Computed values

crystal, symmetry, method, remark, top optical phonon [cm-1]
rhombohedral Zn₂Sn₂S₃Se, "R3m, No. 160", PBEsol, without LO-TO splitting, 323